Simulation summary

* AlBaNaS3 (Pnma): HSE06 calculated band gap Eg 3.65 eV
* ClNO6 (C2/c): r2SCAN+rVV10 calculated band gap Eg 2.41 eV
* Ag6PdF12 (R-3): HSE06 calculated band gap Eg 0.00 eV
* CaCeI6 (C2/c): r2SCAN+rVV10 calculated band gap Eg 0.90 eV